[MGGAC] K₂CaSn₂S₄ in C2/m, (100) biaxial strain, ε = +2.4%: calculated minimum vertical band gap = 1.637 eV